Computed values

- SnSiC (P-3m1, no. 164): PET-OMat-S (machine-learned potential) B0 90 GPa
- intermetallic SrCaLa2Pt8 (C2/m, no. 12): r²SCAN+SOC near-Fermi-level density of states (DOS, window half-width ≈ 0.4 eV) 0.568 states/eV per atom
- LiCuS (P63/mmc): DFT (PBEsol) (remark: without LO-TO splitting) maximum zone-center phonon frequency (no LO-TO splitting) 368 1/cm
- Sr3Fe2O5 (strontium iron oxide) (Immm, no. 71): SevenNet-l3i5 (machine-learned potential) volume per atom 15.1 Å3/atom
- AuPSe2 (P1, no. 1): HSE06+D3(BJ) volume per atom 22.2 Å3/atom
- Zn4SSeTe2 (Cm, no. 8): DFT (PBEsol) B0 58 GPa
- VRu5 (Cmmm): DFT-LDA near-Fermi-level density of states (DOS, window half-width ≈ 0.2 eV) 1.095 states/eV per atom
- CsH2N (P1, no. 1): PET-OMAD-S (machine-learned potential) enthalpy of formation -0.40 eV/atom; vs measured: CsH2N (P4/nmm): formation enthalpy -28.2 kcal/mol (298 K)